{"compound": "trigonal MnTiBa₂Se₆", "space_group": "P3̄m1, No. 164", "system": "(101̄0)-oriented surface, slab thickness = 18.0 Å", "method": "PBEsol", "remark": "not the ground state", "average distance from each atom to its closest neighbor [Å]": 2.636, "z_max − z_min of the slab's atomic positions [Å]": 16.07, "smallest interatomic separation [Å]": 2.424}
{"compound": "tetragonal Sn₄Cu", "space_group": "P4/nbm, No. 125", "system": "(100)-oriented surface, slab thickness = 9.4 Å", "method": "r2SCAN", "average distance from each atom to its closest neighbor [Å]": 2.666, "z_max − z_min of the slab's atomic positions [Å]": 8.611, "smallest interatomic separation [Å]": 2.646}
{"compound": "monoclinic Pd₅S₂", "space_group": "C2/c, No. 15", "system": "(001)-oriented surface, slab thickness = 10.7 Å", "method": "r2SCAN", "average distance from each atom to its closest neighbor [Å]": 2.298, "z_max − z_min of the slab's atomic positions [Å]": 10.20, "smallest interatomic separation [Å]": 2.207}
{"compound": "tetragonal W₅Ta₃", "space_group": "P4/mmm, No. 123", "system": "(110)-oriented surface, slab thickness = 6.8 Å", "method": "r2SCAN", "average distance from each atom to its closest neighbor [Å]": 2.709, "z_max − z_min of the slab's atomic positions [Å]": 4.532, "smallest interatomic separation [Å]": 2.650}
{"compound": "rhombohedral ZrVCN", "space_group": "R3̄m, No. 166", "system": "(112̄0)-oriented surface, slab thickness = 6.2 Å", "method": "r2SCAN", "average distance from each atom to its closest neighbor [Å]": 2.010, "z_max − z_min of the slab's atomic positions [Å]": 4.761, "smallest interatomic separation [Å]": 1.871}
{"compound": "tetragonal Y₄CS₃", "space_group": "I4/mmm, No. 139", "system": "(100)-oriented surface, slab thickness = 8.1 Å", "method": "r2SCAN", "average distance from each atom to its closest neighbor [Å]": 2.563, "z_max − z_min of the slab's atomic positions [Å]": 5.814, "smallest interatomic separation [Å]": 2.398}
{"compound": "monoclinic InPt₂SrSb", "space_group": "P2₁/m, No. 11", "system": "(010)-oriented surface, slab thickness = 9.0 Å", "method": "r2SCAN", "average distance from each atom to its closest neighbor [Å]": 2.743, "z_max − z_min of the slab's atomic positions [Å]": 7.835, "smallest interatomic separation [Å]": 2.642}
{"compound": "tetragonal Rh₄Ir", "space_group": "I4/m, No. 87", "system": "(110)-oriented surface, slab thickness = 4.2 Å", "method": "r2SCAN", "average distance from each atom to its closest neighbor [Å]": 2.559, "z_max − z_min of the slab's atomic positions [Å]": 3.136, "smallest interatomic separation [Å]": 2.550}
{"compound": "tetragonal ZnPd₇Sb₂As₂", "space_group": "I4/mmm, No. 139", "system": "(100)-oriented surface, slab thickness = 8.0 Å", "method": "PBEsol", "average distance from each atom to its closest neighbor [Å]": 2.510, "z_max − z_min of the slab's atomic positions [Å]": 7.527, "smallest interatomic separation [Å]": 2.383}
{"compound": "monoclinic Zn₅Pd₆Fe", "space_group": "C2/m, No. 12", "system": "(100)-oriented surface, slab thickness = 6.5 Å", "method": "r2SCAN", "average distance from each atom to its closest neighbor [Å]": 2.595, "z_max − z_min of the slab's atomic positions [Å]": 4.493, "smallest interatomic separation [Å]": 2.548}
{"compound": "hexagonal AlB₂", "space_group": "P6/mmm, No. 191", "system": "(112̄0)-oriented surface, slab thickness = 4.5 Å", "method": "r2SCAN", "average distance from each atom to its closest neighbor [Å]": 1.905, "z_max − z_min of the slab's atomic positions [Å]": 3.311, "smallest interatomic separation [Å]": 1.650}
{"compound": "cubic PtCuSb", "space_group": "F4̄3m, No. 216", "system": "(110)-oriented surface, slab thickness = 10.7 Å", "method": "r2SCAN", "average distance from each atom to its closest neighbor [Å]": 2.584, "z_max − z_min of the slab's atomic positions [Å]": 9.031, "smallest interatomic separation [Å]": 2.552}
{"compound": "NiCoFe", "system": "slab cut parallel to the (001) plane, ~11 Å thick, indexed on the ordered crystal's axes, outermost Fe replaced by Mn", "method": "PBEsol", "average distance from each atom to its closest neighbor [Å]": 2.396, "thickness between the outermost atoms [Å]": 10.05, "nearest-neighbor distance between a substituted site and the rest of the film [Å]": 2.443}
{"compound": "Nb2AgF12", "space_group": "P-1", "system": "sheet, 1 layer", "method": "r²SCAN+D3(BJ)", "average distance from each atom to its closest neighbor [Å]": 1.917, "thickness between the outermost atoms [Å]": 7.787, "unit-cell edge length a [Å]": 5.006, "unit cell dimension b [Å]": 5.467}
{"compound": "AlPt₆Y₂", "system": "slab cut parallel to the (001) plane, ~12 Å thick, indexed on the ordered crystal's axes, outermost Pt replaced by Au", "method": "PBEsol", "average distance from each atom to its closest neighbor [Å]": 2.584, "thickness between the outermost atoms [Å]": 10.02, "nearest-neighbor distance between a substituted site and the rest of the film [Å]": 2.551}
{"compound": "tetragonal PdCoTi₄", "space_group": "P4/mmm, No. 123", "system": "(101)-oriented surface, slab thickness = 11.4 Å", "method": "r2SCAN", "average distance from each atom to its closest neighbor [Å]": 2.558, "z_max − z_min of the slab's atomic positions [Å]": 10.44, "smallest interatomic separation [Å]": 2.266}
{"compound": "orthorhombic SnTiS₄", "space_group": "Imma, No. 74", "system": "(110)-oriented surface, slab thickness = 10.0 Å", "method": "r2SCAN", "average distance from each atom to its closest neighbor [Å]": 2.383, "z_max − z_min of the slab's atomic positions [Å]": 8.360, "smallest interatomic separation [Å]": 2.288}
{"compound": "orthorhombic Ba₂PN₃", "space_group": "Cmcm, No. 63", "system": "(110)-oriented surface, slab thickness = 16.4 Å", "method": "r2SCAN", "average distance from each atom to its closest neighbor [Å]": 1.995, "z_max − z_min of the slab's atomic positions [Å]": 16.43, "smallest interatomic separation [Å]": 1.590}
{"compound": "monoclinic Cu₃Ag₂F₈", "space_group": "C2/m, No. 12", "system": "(110)-oriented surface, slab thickness = 15.3 Å", "method": "r2SCAN", "average distance from each atom to its closest neighbor [Å]": 1.955, "z_max − z_min of the slab's atomic positions [Å]": 13.38, "smallest interatomic separation [Å]": 1.835}
{"compound": "hexagonal Al₃MnZr₃Si₂", "space_group": "P6̄2m, No. 189", "system": "(101̄0)-oriented surface, slab thickness = 5.7 Å", "method": "r2SCAN", "average distance from each atom to its closest neighbor [Å]": 2.547, "z_max − z_min of the slab's atomic positions [Å]": 4.327, "smallest interatomic separation [Å]": 2.495}
{"compound": "trigonal BiMnCsCl₆", "space_group": "P312, No. 149", "system": "(112̄0)-oriented surface, slab thickness = 3.4 Å", "method": "HSE06", "average distance from each atom to its closest neighbor [Å]": 2.547, "z_max − z_min of the slab's atomic positions [Å]": 3.346, "smallest interatomic separation [Å]": 2.288}
{"compound": "tetragonal NiRu₂Hf₃", "space_group": "P4/mmm, No. 123", "system": "(110)-oriented surface, slab thickness = 9.0 Å", "method": "r2SCAN", "average distance from each atom to its closest neighbor [Å]": 2.650, "z_max − z_min of the slab's atomic positions [Å]": 6.953, "smallest interatomic separation [Å]": 2.566}
{"compound": "Sc2Mn2CSi2", "space_group": "I4/mmm", "system": "(100) surface, 5.7 Å film", "method": "r2SCAN", "average distance from each atom to its closest neighbor [Å]": 2.199, "smallest interatomic separation [Å]": 1.898}
{"compound": "monoclinic CoSc₅", "space_group": "C2/m, No. 12", "system": "(100)-oriented surface, slab thickness = 15.2 Å", "method": "r2SCAN", "average distance from each atom to its closest neighbor [Å]": 2.751, "z_max − z_min of the slab's atomic positions [Å]": 13.41, "smallest interatomic separation [Å]": 2.580}
{"compound": "VNbO4", "space_group": "P2/c", "system": "(001) surface, 10.0 Å film", "method": "HSE06", "average distance from each atom to its closest neighbor [Å]": 1.898, "z_max − z_min of the slab's atomic positions [Å]": 9.169, "smallest interatomic separation [Å]": 1.813}
{"compound": "monoclinic HgTi₂Br₄", "space_group": "C2/m, No. 12", "system": "(010)-oriented surface, slab thickness = 3.4 Å", "method": "PBEsol", "average distance from each atom to its closest neighbor [Å]": 2.692, "z_max − z_min of the slab's atomic positions [Å]": 3.827, "smallest interatomic separation [Å]": 2.463}
{"compound": "monoclinic FeMn₂", "space_group": "C2/m, No. 12", "system": "(110)-oriented surface, slab thickness = 11.7 Å", "method": "PBEsol", "remark": "doubtful", "average distance from each atom to its closest neighbor [Å]": 2.363, "z_max − z_min of the slab's atomic positions [Å]": 11.13, "smallest interatomic separation [Å]": 2.314}
{"compound": "Sc₄SiPS₂", "system": "slab cut parallel to the (100) plane, thickness of about 10 Å, with substitution of the outermost Sc by In", "method": "PBEsol", "average distance from each atom to its closest neighbor [Å]": 2.599, "thickness between the outermost atoms [Å]": 9.463, "nearest-neighbor distance between a substituted site and the rest of the film [Å]": 2.554}
{"compound": "BaInTaO5", "system": "(110) film, about 11 Å thick (on the ordered crystal's own axes), with Pb for the outermost Ba", "method": "PBEsol", "average distance from each atom to its closest neighbor [Å]": 2.022, "thickness between the outermost atoms [Å]": 9.015, "nearest-neighbor distance between a substituted site and the rest of the film [Å]": 2.284}
{"compound": "rhombohedral InCdSbS", "space_group": "R3m, No. 160", "system": "(112̄0)-oriented surface, slab thickness = 8.8 Å", "method": "r2SCAN", "average distance from each atom to its closest neighbor [Å]": 2.589, "z_max − z_min of the slab's atomic positions [Å]": 7.795, "smallest interatomic separation [Å]": 2.478}
{"compound": "hexagonal Al₃AuLa₃Si₂", "space_group": "P6̄2m, No. 189", "system": "(101̄0)-oriented surface, slab thickness = 6.2 Å", "method": "r2SCAN", "average distance from each atom to its closest neighbor [Å]": 2.801, "z_max − z_min of the slab's atomic positions [Å]": 5.313, "smallest interatomic separation [Å]": 2.603}
{"compound": "tetragonal ScMg₄Ca₃", "space_group": "P4/mmm, No. 123", "system": "(110)-oriented surface, slab thickness = 13.4 Å", "method": "r2SCAN", "average distance from each atom to its closest neighbor [Å]": 3.250, "z_max − z_min of the slab's atomic positions [Å]": 11.27, "smallest interatomic separation [Å]": 2.997}